r²SCAN on HSE06 geometries run on monoclinic hafnium oxide, complex of a S substitutional on O and a Ta substitutional on Hf, charge -1, spin 1, on the O site with 3 Hf at a mean 2.08 Å, about C1 symmetry, nucleus: Hf with 7 O at 2.06 to 2.25 Å, 3.32 Å from the atom with the most spin (remark: hardly checked against measurements for such a metal; the isotropic part lacks core polarization) finished: isotropic ¹⁷⁷Hf hyperfine coupling a = 4.22 MHz, axial ¹⁷⁷Hf hyperfine coupling b (A∥ = a + 2b) = -0.14 MHz